Computed values

Calculations on Cl$_{6}$RbTiTl$_{2}$ (space group P$\bar{1}$, #2) with r2SCAN+U+rVV10 shifted to the HSE06 gap yield a calculated absorption threshold measured from the band-gap energy of 1.62 eV, a direct absorption onset at α = 10 μm⁻¹ of 4.72 eV, an absorption coefficient at 589 nm from direct transitions of 0.00 per μm and an ideal solar cell efficiency η (thickness L = 0.5 μm, direct absorption) of 1.2 %.
With r2SCAN, we obtain for In$_{3}$La$_{2}$Zn (space group Pmm2, #25) a mean Bader effective charge Q$_{B}$ of La of 1.33 e, a mean Bader effective charge Q$_{B}$ of Zn of -0.52 e and a mean Bader effective charge Q$_{B}$ of In of -0.71 e.
Calculations on Ag$_{2}$ScSr (space group P4/mmm, #123) with r2SCAN yield a density of states at the Fermi level of 0.90 per eV per atom.
With r2SCAN, we obtain for AuGeLu (space group P6$_{3}$mc, #186) a CIE 1976 lightness of 79, a CIE 1976 a* coordinate of -1, a b* (CIELAB color) of -5 and a CIELAB chroma of 5.
Calculations on GeLi$_{4}$O$_{6}$Tc (space group C2, #5) with r2SCAN yield a modulus of the technetium nuclear quadrupole coupling e²Qq/h of 10.1 MHz and a maximum technetium nuclear quadrupole resonance (NQR) frequency of 1.69 MHz.
With r2SCAN, we obtain for ordered Zr$_{0.75}$Ti$_{0.25}$Fe$_{2}$ (space group R3m, #160) a distance between nearest iron atoms of 2.47 Å, a shortest Zr–Fe distance of 2.87 Å and a shortest Ti–Fe distance of 2.89 Å.
Calculations on BiSc$_{6}$Se$_{5}$ (space group C2/m, #12) with r2SCAN yield a reflectivity for light of wavelength 450 nm of 31 %, a reflectivity for light of wavelength 550 nm of 24 %, a reflectivity for light of wavelength 633 nm of 23 % and a reflectivity for light of wavelength 650 nm of 25 %.
Calculations on Rb2MgPa2Se6 (space group C2/m) with HSE06 yield a calculated energy gap of 2.2 eV.
Calculations on CoNi$_{2}$Ta (space group I4/mmm, #139) with r2SCAN yield a formation energy from the elements of -0.2 eV atom⁻¹.
With r2SCAN, we obtain for AgCaSn$_{2}$ (space group I4/mmm, #139) a real part of the dielectric constant at a wavelength of 633 nm of -21 and an imaginary part of the dielectric function at 633 nm of 20.
Calculations on BaHfNiS$_{3}$ (space group Cmcm, #63) with r2SCAN yield a mean Bader effective charge Q$_{B}$ of Ba of 1.43 e, a mean Bader effective charge Q$_{B}$ of Ni of 0.24 e, a mean Bader effective charge Q$_{B}$ of Hf of 2.12 e and a mean Bader effective charge Q$_{B}$ of S of -1.27 e.
With r2SCAN, we obtain for Mg$_{2}$O$_{7}$V$_{2}$ (space group P$\bar{1}$, #2) a mean Bader effective charge Q$_{B}$ of Mg of 1.78 e, a mean Bader effective charge Q$_{B}$ of V of 2.31 e and a mean Bader effective charge Q$_{B}$ of O of -1.17 e.
Calculations on AgBiCl$_{6}$Fr$_{2}$ (space group Fm$\bar{3}$m, #225) with r2SCAN+rVV10 yield an average Bader volume of Fr of 42.6 Å^3, an average Bader volume of Ag of 18.2 Å^3, an average Bader volume of Bi of 19.9 Å^3 and an average Bader volume of Cl of 31.4 Å^3.
Calculations on CuMg$_{2}$Pt (space group I$\bar{4}$m2, #119) with r2SCAN yield a volume-specific absorption cross-section σ$_{abs}$/V of a small sphere in H₂O (400–700 nm) of 26 μm²/μm³ and a volume-specific absorption cross-section σ$_{abs}$/V of a small sphere in H₂O (700–1350 nm) of 4.2 μm²/μm³.
With r2SCAN, we obtain for La$_{4}$Pt$_{4}$Sr (space group I4/m, #87) a bare Drude plasma energy of 3.11 eV, a smallest principal value of unscreened ħω_p of 2.59 eV, a lowest-energy plasmon of 11.10 eV, a localised surface plasmon Q factor (−ε$_{1}$/ε$_{2}$) for 633 nm light of 0.83, a percentage of solar radiation absorbed by an opaque slab of 45 % and a visible light transmission (VLT) through a 10 nm film of 51 %.
With r2SCAN+rVV10, we obtain for BeHfRb$_{2}$Se$_{4}$ (space group Fddd, #70) a calculated minimum vertical band gap in the presence of SOC of 2.82 eV.